{"compound": "(2×1)-reconstructed Si(100) surface with each dimer bearing one H and one OH, the latter always on the same side of the row, and then 2.5 × 10¹⁴ cm⁻² of F put in place of OH", "system": "recoil ejection of F from the surface, momentum imparted along the outward normal to F lying 0.60 Å below the uppermost atom and held to the surface by 1 F-Si bond, 1.18 nm² surface cell at 0 K", "method": "r²SCAN", "remark": "this method missed its lab check on differences between elements' cohesive energies", "E_removal (neutral F to infinite separation, unrelaxed) [eV]": 5.79}